Simulation summary

* Al3As2PO12 (C2, No. 5): revPBE+D3(BJ) (remark: doubtful: it includes the strain energy of another functional's geometry) energy relative to the composition-weighted average of AlAsO4 and AlPO4 in their P3121 forms 0.781 meV per atom